First-principles data

With RPBE on r²SCAN geometries, we obtain for vacancy-mediated K diffusion in Nb4N3 (I4/mmm) (on Nb's site, paired with a vacancy of Nb) (remark: not checked against measurements; activation energies built on it missed their lab check) a barrier to migration parallel to the (001) plane of 3.52 eV, an upper limit on the migration energy for diffusion in all three dimensions of 4.49 eV and a peak energy of the highest impurity–vacancy exchange step, measured from the most strongly bound impurity–vacancy pair of 2.56 eV. With DFT (PBEsol), we obtain for boundary diffusion of interstitial F along the [001]-axis Σ5 (310) symmetric tilt grain boundary in CsCl-type RhAl (remark: not checked against measurements) a diffusion barrier along [001] of 0.78 eV, a diffusion barrier along [1-30] of 2.79 eV, a lowest activation energy for migration along the boundary minus that in the bulk of 0.29 eV and a migration barrier in the easiest direction minus the bulk's, plus the segregation energy of -2.75 eV. With r2SCAN meta-GGA, we obtain for vacancy-mediated W diffusion in AlTi2C (P6_3/mmc) (starting from W on Al's site and a vacancy of Al, whose lowest pair has W moved to Ti's site) (remark: not checked against measurements; activation energies built on it missed their lab check) a barrier to migration parallel to the (001) plane of 1.33 eV and a peak energy of the highest impurity–vacancy exchange step, measured from the most strongly bound impurity–vacancy pair of 1.33 eV. With DFT (PBEsol), we obtain for diffusion of the O interstitial or interstitialcy along the (0001) twin boundary in WC-type TaN (remark: not checked against measurements) a diffusion barrier along [11-20] of 4.10 eV, a diffusion barrier along [-1100] of 4.10 eV, a lowest activation energy for migration along the boundary minus that in the bulk of 0.50 eV and a migration barrier in the easiest direction minus the bulk's, plus the segregation energy of 0.62 eV. Calculations on Al migration by the interstitial mechanism in cubic Sc2O3 (Ia-3) (path: the lowest for long-range travel, charge +3) with r2SCAN meta-GGA (remark: not checked against measurements) yield a migration barrier E_m of 1.69 eV. With DFT (PBEsol), we obtain for Cl hopping between interstitial positions in α-quartz GeO2 (P3_121) (path: the lowest for long-range travel along one line, charge +1) (remark: not checked against measurements) a migration barrier E_m of 0.97 eV, a ΔV_m (> 0 if the migration barrier rises under compression) of 9.6 Å³, a slope of migration energy vs. tensile biaxial strain in the (001) plane of -40 meV/%, a minimum strain derivative of the migration barrier over orientations, uniaxial stress along [100] (tensile strain positive) of -47 meV/% and a max. dE_m/dε over orientations (uniaxial stress ∥ [100], tensile ε > 0) of 9 meV/%. Calculations on diffusion of the interstitial O along the (114)[1-10] symmetric tilt grain boundary in C11b MoSi2 with r2SCAN meta-GGA (remark: not checked against measurements) yield a diffusion barrier along [1-10] of 1.69 eV, a diffusion barrier along [22-1] of 2.07 eV, a lowest activation energy for migration along the boundary minus that in the bulk of 0.83 eV and a migration barrier in the easiest direction minus the bulk's, plus the segregation energy of -1.94 eV. Calculations on Zr hopping between interstitial positions in Ta4N5 (I4/m) with r2SCAN meta-GGA (remark: not checked against measurements) yield a migration energy for three-dimensional diffusion of 5.36 eV and a solution energy at the highest saddle point, relative to bulk Zr of 4.64 eV. Calculations on vacancy-mediated Fe diffusion in ZrB2 (P6/mmm) (on Zr's site, paired with a vacancy of Zr) with r2SCAN meta-GGA (remark: not checked against measurements; activation energies built on it missed their lab check) yield a barrier to migration parallel to the (001) plane of 4.69 eV, an upper limit on the migration energy for diffusion in all three dimensions of 7.32 eV and a peak energy of the highest impurity–vacancy exchange step, measured from the most strongly bound impurity–vacancy pair of 2.02 eV. With r2SCAN meta-GGA, we obtain for vacancy-mediated Ca diffusion in AlTi2N (P6_3/mmc) (on Al's site, paired with a vacancy of Al) (remark: not checked against measurements; activation energies built on it missed their lab check) a barrier to migration parallel to the (001) plane of 0.81 eV and a peak energy of the highest impurity–vacancy exchange step, measured from the most strongly bound impurity–vacancy pair of 0.81 eV. Calculations on vacancy-mediated Mg diffusion in TiSi (Pnma) (on Si's site, paired with a vacancy of Si, axes b < c < a) with r2SCAN meta-GGA (remark: not checked against measurements; an upper bound; activation energies built on it missed their lab check) yield a diffusion barrier along [010] of 2.94 eV, an upper limit on the migration energy for diffusion in all three dimensions of 3.13 eV and a peak energy of the highest impurity–vacancy exchange step, measured from the most strongly bound impurity–vacancy pair of 2.24 eV. With DFT (PBEsol), we obtain for migration of the Cd_Zn–V_Zn pair in wurtzite ZnO (path: the lowest for long-range travel, charge -2) (remark: not checked against measurements) a migration barrier E_m of 1.03 eV. Calculations on Pt hopping between interstitial positions in hexagonal La2O3 (P-3m1) (path: the lowest for long-range travel within one plane, charge 0) with HSE06 hybrid DFT (remark: not checked against measurements) yield a migration barrier E_m of 1.05 eV. Calculations on vacancy-mediated In diffusion in Mo2C (Pbcn) (on Mo's site, paired with a vacancy of Mo, axes a < c < b) with optB86b-vdW on r²SCAN geometries (remark: not checked against measurements; activation energies built on it missed their lab check) yield a migration energy for three-dimensional diffusion of 3.20 eV and a peak energy of the highest impurity–vacancy exchange step, measured from the most strongly bound impurity–vacancy pair of 1.03 eV. Calculations on Si hopping between interstitial positions in BN (F-43m) (path: the lowest for long-range travel, charge 0) with r2SCAN meta-GGA (remark: not checked against measurements) yield a migration barrier E_m of 5.79 eV, a ΔV_m (> 0 if the migration barrier rises under compression) of 2.8 Å³, a biaxial strain sensitivity of the activation energy for migration, (001) plane, tension positive, signed minimum over orientations of -152 meV/%, a strain derivative of the migration barrier for biaxial strain in the (001) plane (tensile positive), maximum over orientations of -84 meV/%, a minimum strain derivative of the migration barrier over orientations, uniaxial stress along [110] (tensile strain positive) of -506 meV/% and a max. dE_m/dε over orientations (uniaxial stress ∥ [110], tensile ε > 0) of 353 meV/%. With optB86b-vdW on r²SCAN geometries, we obtain for vacancy-mediated Li diffusion in NbC (Fm-3m) (on Nb's site, paired with a vacancy of Nb) (remark: not checked against measurements; activation energies built on it missed their lab check) a migration energy for three-dimensional diffusion of 4.43 eV and a peak energy of the highest impurity–vacancy exchange step, measured from the most strongly bound impurity–vacancy pair of 1.85 eV. Calculations on diffusion of the pair of substitutional Cu and a vacancy on Ni sites along the coincidence interface of NiAl(110) with Si-terminated 3C-SiC(111) (matched at 10:14 surface cells, rotated by 10.9°, SiC strained by 1.4% and -0.6%) with DFT (PBEsol) (remark: the same calculation in r2SCAN missed its lab check; an idealized interface; a path might leave an antisite behind) yield a diffusion barrier along [1-10] of 2.82 eV, a lowest activation energy for migration along the boundary minus that in the bulk of 0.16 eV and a migration barrier in the easiest direction minus the bulk's, plus the segregation energy of -0.19 eV. With r2SCAN meta-GGA, we obtain for La migration by the vacancy mechanism in Ni2Al3 (P-3m1) (on Al's site, paired with a vacancy of Al) (remark: not checked against measurements; activation energies built on it missed their lab check) a barrier to migration parallel to the (001) plane of 2.97 eV, an upper limit on the migration energy for diffusion in all three dimensions of 3.78 eV and a peak energy of the highest impurity–vacancy exchange step, measured from the most strongly bound impurity–vacancy pair of 2.97 eV. Calculations on Mg migration by the vacancy mechanism in ZrSi2 (Cmcm) (on Si's site, paired with a vacancy of Si, axes c < a < b) with r2SCAN meta-GGA (remark: not checked against measurements; activation energies built on it missed their lab check) yield a diffusion barrier along [001] of 1.21 eV, an in-plane (010) migration barrier, upper bound of 1.24 eV, an upper limit on the migration energy for diffusion in all three dimensions of 2.15 eV and a peak energy of the highest impurity–vacancy exchange step, measured from the most strongly bound impurity–vacancy pair of 0.44 eV. With optB86b-vdW on r²SCAN geometries, we obtain for Mo migration by the vacancy mechanism in Ti3SiC2 (P63/mmc) (on Si's site, paired with a vacancy of Si) (remark: not checked against measurements; activation energies built on it missed their lab check) a barrier to migration parallel to the (001) plane of 0.90 eV and a peak energy of the highest impurity–vacancy exchange step, measured from the most strongly bound impurity–vacancy pair of 0.90 eV. Calculations on vacancy-mediated Cd diffusion in Al3Nb (I4/mmm) (on Al's site, paired with a vacancy of Al) with r2SCAN meta-GGA (remark: not checked against measurements; activation energies built on it missed their lab check) yield a barrier to migration parallel to the (001) plane of 1.05 eV, an upper limit on the migration energy for diffusion in all three dimensions of 1.45 eV and a peak energy of the highest impurity–vacancy exchange step, measured from the most strongly bound impurity–vacancy pair of 1.05 eV. With optB86b-vdW on r²SCAN geometries, we obtain for vacancy-mediated Bi diffusion in TiSi2 (Fddd) (on Si's site, paired with a vacancy of Si, axes a < b < c) (remark: not checked against measurements; activation energies built on it missed their lab check) a barrier to migration parallel to the (001) plane of 1.16 eV, an upper limit on the migration energy for diffusion in all three dimensions of 1.17 eV and a peak energy of the highest impurity–vacancy exchange step, measured from the most strongly bound impurity–vacancy pair of 0.75 eV. With r2SCAN meta-GGA, we obtain for Al hopping between interstitial positions in Ni2Si (Pnma) (axes b < a < c) (remark: not checked against measurements) a diffusion barrier along [010] of 1.23 eV, a barrier to migration parallel to the (100) plane of 1.47 eV, a migration energy for three-dimensional diffusion of 1.66 eV and a solution energy at the highest saddle point, relative to bulk Al of 4.26 eV. With PBEsol on r²SCAN geometries, we obtain for Ir migration by the interstitial mechanism in ZrN (Fm-3m) (remark: not checked against measurements) a migration energy for three-dimensional diffusion of 0.88 eV, a solution energy at the highest saddle point, relative to bulk Ir of 9.83 eV, an energy of the true interstitial relative to the lowest-energy configuration, in which it occupies a host site of 0.69 eV and a direct interstitial hopping barrier (no intermediate substitutional configuration) of 0.19 eV. With r2SCAN meta-GGA, we obtain for vacancy-mediated Pt diffusion in MoC (P-6m2) (on C's site, paired with a vacancy of C) (remark: not checked against measurements; an upper bound; activation energies built on it missed their lab check) a barrier to migration parallel to the (001) plane of 3.27 eV, an upper limit on the migration energy for diffusion in all three dimensions of 4.37 eV and a peak energy of the highest impurity–vacancy exchange step, measured from the most strongly bound impurity–vacancy pair of 1.67 eV. Calculations on vacancy-mediated La diffusion in AlOs (Pm-3m) (on Al's site, paired with a vacancy of Al) with PBEsol on r²SCAN geometries (remark: not checked against measurements; an upper bound; activation energies built on it missed their lab check) yield a migration energy for three-dimensional diffusion of 4.72 eV and a peak energy of the highest impurity–vacancy exchange step, measured from the most strongly bound impurity–vacancy pair of 2.58 eV. Calculations on diffusion of the interstitial B along the coincidence interface of tetragonal WSi2(110) with Ti-terminated TiN(111) (matched at 4:9 surface cells, rotated by 0.2°, TiN strained by 1.2% and 0.4%) with DFT (PBEsol) (remark: the same calculation in r2SCAN missed its lab check; an idealized interface) yield a diffusion barrier along [-111] of 2.42 eV, a migration barrier in the plane, perpendicular to [-111] of 2.42 eV, a lowest activation energy for migration along the boundary minus that in the bulk of 0.88 eV and a migration barrier in the easiest direction minus the bulk's, plus the segregation energy of -1.25 eV. Calculations on Pd migration by the vacancy mechanism in Mo3Si (Pm-3n) (on Mo's site, paired with a vacancy of Mo) with r2SCAN meta-GGA (remark: not checked against measurements; an upper bound; activation energies built on it missed their lab check) yield a diffusion barrier along [010] of 3.10 eV, an upper limit on the migration energy for diffusion in all three dimensions of 3.33 eV and a peak energy of the highest impurity–vacancy exchange step, measured from the most strongly bound impurity–vacancy pair of 1.79 eV. With DFT (PBEsol), we obtain for diffusion of the O vacancy along the Σ3 (112)[1-10] symmetric tilt grain boundary in rock-salt MgO (charge +2) (remark: the same calculation in r2SCAN missed its lab check; no finite-size charge correction) a diffusion barrier along [1-10] of 1.37 eV, a diffusion barrier along [11-1] of 1.39 eV and a lowest activation energy for migration along the boundary minus that in the bulk of -0.71 eV. With RPBE, we obtain for diffusion of the pair of substitutional Al and a vacancy on Ni sites in bulk MnP-type NiSi (remark: not checked against measurements; a path might leave an antisite behind) a migration activation energy of 1.96 eV. With r2SCAN meta-GGA, we obtain for diffusion of the interstitial F along the coincidence interface of tetragonal MoSi2(110) with Si-terminated 3C-SiC(111) (matched at 4:9 surface cells, rotated by 0.1°, SiC strained by -2% and -2.3%) (remark: this method missed its lab check; an idealized interface) a diffusion barrier along [-111] of 1.84 eV, a migration barrier in the plane, perpendicular to [-111] of 1.91 eV, a lowest activation energy for migration along the boundary minus that in the bulk of 1.38 eV and a migration barrier in the easiest direction minus the bulk's, plus the segregation energy of -3.26 eV. Calculations on vacancy-mediated Ga diffusion in MoN (Pnma) (on Mo's site, paired with a vacancy of Mo, axes b < c < a) with r2SCAN meta-GGA (remark: not checked against measurements; the perfect host can distort, which makes this less sure; a structure wasn't relaxed in its final electronic state; activation energies built on it missed their lab check) yield a barrier to migration parallel to the (100) plane of 3.08 eV, an upper limit on the migration energy for diffusion in all three dimensions of 3.49 eV and a peak energy of the highest impurity–vacancy exchange step, measured from the most strongly bound impurity–vacancy pair of 1.06 eV.